According to r²SCAN ΔSCF on r²SCAN+rVV10 geometries, a surface Ta atom (bonded to 10 Ta, and to C and Ru of the adsorbate; level with the adsorbate-free surface's top heavy atom; one of 3 alike) beside the adsorbed product of the step Ru(dmbd)(CO)3 → Ru(dmbd)(CO)2* + CO* (dmbd = 2,3-dimethylbutadiene) on bare Ta(110) (coverage 0.81 per nm²) (remark: its lab check passed, but had no case like this; the product may have lower forms) has a core-level Ta 4f7/2 binding energy (from the Fermi level, calibrated to one measured line) of 22.03 eV, a core-level Ta 4f7/2 binding-energy shift (relative to the substrate's own line) of 0.46 eV, an initial-state part of the Ta 4f7/2 shift (relative to the substrate's own line) of 0.41 eV and a final-state (screening) part of the Ta 4f7/2 shift (relative to the substrate's own line) of 0.05 eV.